HSE06 hybrid DFT run on Sc4As2PSe [#123] finished: volume = 19.8 Å³ per atom
TASK run on InSbSe2 [#166], (10-10) facet, 12.0 Å thick film finished: ionization potential = 4.37 eV